Computed values

Within r2SCAN, PtInSi2 (P21/m) is found to have a density of 7.99 g/cm3 and an energy relative to competing phases of 36 meV/atom.
Within r2SCAN, SrCaSi2F12 (P2) is found to have a density of 3.63 g/cm3, an energy relative to competing phases of 28 meV/atom and a cohesive energy per atom of 5.22 eV/atom.
Within r2SCAN, Sc4N (R-3m) is found to have a density of 3.31 g/cm3, an energy relative to competing phases of 37 meV/atom, a cohesive energy per atom of 5.02 eV/atom and an electronic DOS g(E_F) of 0.67 per eV per atom.
AgZn2BSe4 (I-42m) was studied in r2SCAN+rVV10, where its density equals 5.68 g/cm3 and its cohesive energy per atom equals 3.43 eV/atom.
Within r2SCAN+U+rVV10, KFe(HAsO4)(H2AsO4)2·H2O (Pc) is found to have a density of 3.22 g/cm3 and an energy relative to competing phases of -8 meV/atom.
Within r2SCAN, Sc3B4C (Cm) is found to have a density of 3.69 g/cm3, an energy relative to competing phases of 48 meV/atom, a cohesive energy per atom of 6.33 eV/atom and an electronic DOS g(E_F) of 0.24 per eV per atom.
Within rev-vdW-DF2, (CH3Cl)2(Cl2) (P21/c) is found to have a density of 1.58 g/cm3 and an energy relative to competing phases of 172 meV/atom.
Experiment gives NbS3 (distorted ZrSe3 type, P-1) a density of 4.143 g/cm³. Within r2SCAN+rVV10, NbS3 (P21/m) is found to have a density of 4.15 g/cm3, a cohesive energy per atom of 4.94 eV/atom and an electronic DOS g(E_F) of 0.261 per eV per atom.
Within r2SCAN+rVV10, Ag2ZnIn (Cmcm) is found to have a density of 9.42 g/cm3, an energy relative to competing phases of 30 meV/atom, a cohesive energy per atom of 2.69 eV/atom and an electronic DOS g(E_F) of 0.23 per eV per atom.
Within r2SCAN, Ba2Nd2Cu2Ti2O11 (P4/mmm) is found to have a density of 6.61 g/cm3 and an energy relative to competing phases of -6 meV/atom.
Within r2SCAN, Si7C (P-43m) is found to have a density of 2.50 g/cm3, an energy relative to competing phases of 261 meV/atom, a cohesive energy per atom of 4.85 eV/atom and an electronic DOS g(E_F) of 0.02 per eV per atom.
Within r2SCAN, Li6Ba6In6NHOF36 (P1) is found to have a density of 4.57 g/cm3, an energy relative to competing phases of 130 meV/atom and a cohesive energy per atom of 4.48 eV/atom.
Ta4Ge (P1) was studied in r2SCAN, where its density equals 15.08 g/cm3, its energy relative to competing phases equals 53 meV/atom, its cohesive energy per atom equals 7.35 eV/atom and its electronic DOS g(E_F) equals 0.57 per eV per atom.
Within r2SCAN, ZrMo2N4 (Pnnm) (no spin) is found to have a density of 7.07 g/cm3, a cohesive energy per atom of 6.23 eV/atom and an electronic DOS g(E_F) of 0.024 per eV per atom.
Within r2SCAN+rVV10, ZrAs2O5 (P21/c) is found to have a density of 4.65 g/cm3, an energy relative to competing phases of 57 meV/atom and a cohesive energy per atom of 5.47 eV/atom.
When Al2TiO5 (Cmcm) is measured, the density is 3.68 g/cm³. Al2TiO5 (C2/c) was studied in r2SCAN, where its density equals 4.13 g/cm3 and its cohesive energy per atom equals 6.52 eV/atom.
Within r2SCAN, Li4O (P4/nmm) is found to have a density of 1.11 g/cm3, an energy relative to competing phases of 21 meV/atom, a cohesive energy per atom of 3.00 eV/atom and an electronic DOS g(E_F) of 0.20 per eV per atom.
NiGe4 (P-3m1) was studied in r2SCAN, where its density equals 6.26 g/cm3, its energy relative to competing phases equals 52 meV/atom, its cohesive energy per atom equals 4.09 eV/atom and its electronic DOS g(E_F) equals 0.21 per eV per atom.
CrSn2O6 (Pbcn) was studied in r2SCAN+U+rVV10, where its density equals 6.50 g/cm3 and its energy relative to competing phases equals 63 meV/atom.
TaIr (Pmma) was studied in r2SCAN, where its density equals 19.43 g/cm3, its cohesive energy per atom equals 8.15 eV/atom and its electronic DOS g(E_F) equals 0.80 per eV per atom.
W4Ge3 (P63/mmc) was studied in r2SCAN, where its density equals 13.94 g/cm3, its energy relative to competing phases equals 338 meV/atom, its cohesive energy per atom equals 5.88 eV/atom and its electronic DOS g(E_F) equals 0.35 per eV per atom.
As measured, KAgF4 (I4/mcm) has a density of 3.81 g/cm³ (KBrF4 type, powder, X-ray density). KAgF4 (I4/mcm) was studied in r2SCAN, where its density equals 3.76 g/cm3, its energy relative to competing phases equals -75 meV/atom and its cohesive energy per atom equals 3.12 eV/atom.
Zr3NbNi2 (Fd-3m) was studied in r2SCAN, where its density equals 7.51 g/cm3, its energy relative to competing phases equals 102 meV/atom, its cohesive energy per atom equals 5.67 eV/atom and its electronic DOS g(E_F) equals 1.10 per eV per atom.
When Mo5Si3 (I4/mcm) is measured, the density is 8.14 g/cm³ (X-ray). tetragonal Mo5Si3 (I4/mcm) was studied in r2SCAN, where its density equals 8.23 g/cm3, its energy relative to competing phases equals -29 meV/atom, its cohesive energy per atom equals 5.66 eV/atom and its electronic DOS g(E_F) equals 0.50 per eV per atom.
Within r2SCAN, Y3B (P-31m) is found to have a density of 4.43 g/cm3, an energy relative to competing phases of 38 meV/atom, a cohesive energy per atom of 4.84 eV/atom and an electronic DOS g(E_F) of 0.71 per eV per atom.
PdTiO4 (P21/c) (non-spin-polarized) was studied in r2SCAN, where its density equals 5.72 g/cm3 and its cohesive energy per atom equals 5.22 eV/atom.
Within r2SCAN, Ge3MoN3 (P-6m2) is found to have a density of 6.06 g/cm3, an energy relative to competing phases of 113 meV/atom, a cohesive energy per atom of 4.67 eV/atom and an electronic DOS g(E_F) of 0.14 per eV per atom.
Within r2SCAN, Ti6MnGe (P-6m2) is found to have a density of 5.32 g/cm3, an energy relative to competing phases of 71 meV/atom, a cohesive energy per atom of 4.61 eV/atom and an electronic DOS g(E_F) of 0.74 per eV per atom.
Zn3CoTe5 (Pmn21) was studied in r2SCAN+rVV10, where its density equals 6.35 g/cm3, its energy relative to competing phases equals 51 meV/atom and its cohesive energy per atom equals 2.88 eV/atom.
In experiments on Ga2O3 (R-3c), the density is 6.4762 g/cm³ (α (corundum), 297 K, X-ray density). In experiments on Ga2O3 (C2/m), the cohesive energy is 4.94 eV per atom (heats of formation). α-Ga2O3 (R-3c) was studied in r2SCAN, where its density equals 6.46 g/cm3, its energy relative to competing phases equals 18 meV/atom and its cohesive energy per atom equals 4.91 eV/atom.
YGa3Ge (P-1) was studied in r2SCAN, where its density equals 6.25 g/cm3, its energy relative to competing phases equals 9 meV/atom, its cohesive energy per atom equals 3.76 eV/atom and its electronic DOS g(E_F) equals 0.20 per eV per atom.
YIrO4 (Pc) was studied in r2SCAN, where its density equals 7.69 g/cm3 and its cohesive energy per atom equals 5.80 eV/atom.